DFT results

With DFT (r2SCAN), we obtain for a PdNi<sub>2</sub>Al<sub>3</sub>(101) slab [No. 123] (5.5 Å film) a work function of 4.4 eV.
Calculations on a LaAgGa<sub>2</sub>Al(100) slab [No. 119] (8.5 Å film) with DFT (PBEsol) yield a work function of 3.8 eV.
With hybrid DFT (HSE06), we obtain for the (001) surface of Mg4Co [C2/c] (11.7 Å film) (remark: doubtful) a work function of 3.4 eV.
With DFT (PBEsol), we obtain for a CuInSn(11-20) slab [No. 166] (6.7 Å film) a work function of 4.3 eV.